1. 3C-silicon carbide [F-43m], Y substituting for C, defect charge +3, Y in a relaxed off-site position, scattering by free carriers excluded, 1e20 defects per cm³: r2SCAN + T-matrix and Boltzmann transport (remark: this method missed its lab check on dopants that give free carriers; the defect's scattering is probably a little low; may not be converged in the phonon mesh) lattice thermal conductivity at 200 K 192 W/(m K), lattice thermal conductivity at 400 K 126 W/(m K), lattice thermal conductivity at 600 K 97.3 W/(m K)